BEEF-vdW run on Sc2NiAg (110) surface (P4/mmm, #123), 6.7 Å thick film finished: near-Fermi-level density of states (DOS, window half-width ≈ 0.2 eV) = 0.859 states/eV per atom
r2SCAN run on Y2Pt2In (100) surface (P4/mbm, #127), 11.5 Å thick film (remark: doubtful) finished: near-Fermi-level density of states (DOS, window half-width ≈ 0.2 eV) = 0.533 states/eV per atom
r²SCAN+SOC run on GaB3N2P2 (Cm, #8), neutral B-on-Ga antisite (BGa) (3-fold site), supercell of 32 atoms finished: near-Fermi-level density of states (DOS, window half-width ≈ 0.4 eV) = 0.115 states/eV per atom
HSE06 run on MgCd2ZnTe4 (P-42m, #111) finished: theoretical electronic band gap = 2.00 eV
r2SCAN run on Hf3Rh2CuGaAl2 (Amm2, #38) finished: V/N = 16.5 Å³/atom
r2SCAN run on Fe4Co3 (10-11) surface (R-3m, #166), 10.1 Å thick film finished: net spin moment = 2.46 Bohr magnetons per atom
PET-MAD-S 1.6 (machine-learned potential) run on LaZnAl (100) surface (Imm2, #44), 4.6 Å thick film finished: specific surface energy = 1.20 J/m²
HSE06 run on SrPtO3 (10-11) surface (R-3, #148), 9.2 Å thick film finished: specific surface energy = 1.28 J/m²
r2SCAN run on CoPt2Cu (11-20) surface (R-3m, #166), 13.4 Å thick film finished: vacuum work function = 4.80 eV
r2SCAN run on Al (R-3m), (11-20) surface, 11.4 Å film finished: theoretical electronic band gap = 0.00 eV; vs observed: bulk Al (Fm-3m): band gap 0 eV (a metal, no gap)
r²SCAN+SOC run on Zr4GeSi (P4/mcc, #124) finished: near-Fermi-level density of states (DOS, window half-width ≈ 0.4 eV) = 0.499 states/eV per atom
HSE03 run on PdTe2 (P-3m1, #164), substitutional Au on the Pd site (AuPd), site fraction 1/9 finished: near-Fermi-level density of states (DOS, window half-width ≈ 0.4 eV) = 0.408 states/eV per atom